First-principles data

TiH2Br2 + AlH3 → TiH3Br + AlH2Br (gas-phase ligand exchange) was studied in ωB97X-D3(BJ), where its internuclear separation of the reacting Ti–Br bond in the first reactant equals 2.31 Å, its MBO(Ti–Br) for the reacting bond in the first reactant equals 1.17, its atomic charge of Ti in the first reactant from Hirshfeld population analysis equals 0.41 e, its length of the aluminum–hydrogen bond that reacts in the second reactant equals 1.59 Å, its Al-H Mayer BO (reacting bond, reactant 2) equals 0.95 and its q_Hirshfeld(Al) in reactant 2 equals 0.49 e.
Within ωB97X-D3(BJ), the gas-phase protonolysis TS for Ti(NH2)Br3 + NH3 → Ti(NH2)2Br2 + HBr (on the singlet surface) is found to have a breaking titanium–bromine bond distance of 3.80 Å, a bond order (Mayer) of the Ti–Br bond undergoing cleavage of 0.09, a breaking hydrogen–nitrogen bond distance of 1.44 Å, a bond order (Mayer) of the H–N bond undergoing cleavage of 0.27, a length of the developing titanium–nitrogen bond of 1.95 Å and a Mayer bond order of the forming Ti-N bond of 0.94.
Within ωB97X-D3(BJ), the product complex for the gas-phase ligand-exchange reaction Ti(CH3)Br3 + Al(CH3)3 → Ti(CH3)2Br2 + Al(CH3)2Br (total electron spin 0) is found to have a scissile Ti–Br bond distance of 2.63 Å, a Ti–Br Mayer BO (bond cleaved in the reaction) of 0.58, a scissile Al–C bond distance of 4.29 Å, an Al–C Mayer BO (bond cleaved in the reaction) of 0.00, a titanium–carbon distance for the bond that the reaction forms of 2.03 Å and a Mayer bond index of the Ti-C bond that the reaction creates of 1.22.